| compound | case | functional | remark | peak cross-section of the O K-edge absorption (1st of 3 peaks) [Mb] | peak cross-section of the O K-edge absorption (2nd of 3 peaks) [Mb] | peak cross-section of the O K-edge absorption (3rd of 3 peaks) [Mb] |
|---|---|---|---|---|---|---|
| non-crystalline InGaZnO4 | O atom (neighbours Ga at 1.97 Å (which has 4 O), Zn at 2.03 Å (5 O), In at 2.09 Å (5 O), In at 2.33 Å (4 O); 2.39 Å from the defect) at an O vacancy (charge 0; the missing O was bonded to 1 In, 2 Ga and 1 Zn; nearest metals In at 1.6 Å, Zn at 2.0 Å, Ga at 2.3 Å, Ga at 2.5 Å and Ga at 2.8 Å), 1 eV broadening applied, energy calibrant: measured ZnO peak | r²SCAN with a full core hole | not checked against measurements; a learned potential made the glass | 1.18 | 0.56 | 0.63 |